{"compound": "MoP(10-10) surface", "space_group": "P63/mmc", "system": "5.5-Å-thick slab", "method": "DFT-LDA", "work function [eV]": 5.0}
{"compound": "HfZrSeSTe2", "system": "ultrathin sheet", "method": "DFT (PBEsol)", "calculated band gap [eV]": 0.0}